First-principles data

[MS1] Ruddlesden–Popper Sr3Ti2O7, indium dopant on a strontium site (12-fold site), sublattice concentration 1/6 (remark: doubtful: the moment doesn't fit the electron count, so bands are partly filled on this k-mesh): net spin magnetization integrated over the cell = 0.875 μB, largest on-site spin moment = 0.416 μB
[TASK] Mg2Rh5NiB2 [No. 127], neutral missing nickel atom, 40-atom supercell (remark: doubtful): net spin magnetization integrated over the cell = 4.563 μB
[DFT (PBEsol)] In4Ga3P2As5 [No. 160], neutral missing arsenic atom (site 4 of 5), 42-atom supercell (remark: doubtful: the moment doesn't fit the electron count, so bands are partly filled on this k-mesh): net spin magnetization integrated over the cell = 0.678 μB, largest on-site spin moment = 0.064 μB
[r2SCAN meta-GGA] Pb3ZrTi2O9 [No. 6], nitrogen dopant on an oxygen site (site 8 of 9), doped with 5.56% nitrogen: net spin magnetization integrated over the cell = 1 μB, largest on-site spin moment = 0.517 μB
[optB88-vdW] Cu4Ga3AlO8 [No. 10], neutral missing gallium atom (site 1 of 3), 32-atom supercell: net spin magnetization integrated over the cell = 3 μB, largest on-site spin moment = 0.282 μB
[TASK] manganous carbonate (MnCO3) [No. 13], neutral missing manganese atom, 40-atom supercell (remark: not the ground state): net spin magnetization integrated over the cell = 33 μB, largest on-site spin moment = 4.644 μB
[DFT (PBEsol)] Ga7Te10 [No. 155], silver dopant on a gallium site (site 1 of 3), sublattice concentration 1/14 (remark: doubtful): net spin magnetization integrated over the cell = 0.153 μB, largest on-site spin moment = 0.014 μB
[DFT (PBEsol)] Sr3V2O8 [R-3m], Sc substituting for Sr (6-fold site), 1 in 12: net spin magnetization integrated over the cell = 1 μB, largest on-site spin moment = 0.104 μB
[DFT (PBEsol)] AgCu2Cl4 [No. 111], cadmium dopant on a copper site, sublattice concentration 1/8 (remark: doubtful): net spin magnetization integrated over the cell = 1.924 μB
[r2SCAN meta-GGA] WMoO4 [No. 187], neutral missing molybdenum atom, +2% biaxial strain in the (0001) plane, 24-atom supercell (remark: doubtful): net spin magnetization integrated over the cell = 0.131 μB, largest on-site spin moment = 0.039 μB
[mBEEF] MgVO3 [No. 63], aluminum dopant on a magnesium site, sublattice concentration 1/6: net spin magnetization integrated over the cell = 6.999 μB, largest on-site spin moment = 1.812 μB
[TASK] Mn3WO6 [No. 146], gold dopant on a manganese site (site 2 of 3), sublattice concentration 1/12: net spin magnetization integrated over the cell = 16 μB, largest on-site spin moment = 4.577 μB